Crystal  Symmetry  Theory  Remark  Mixing energy relative to Ba₂CdIn and Ba₂NaIn in the Fm-3m structure [meV per atom]
Ba6NaCd2In3  Immm  BEEF-vdW  doubtful: it includes the strain energy of another functional's geometry  -6.228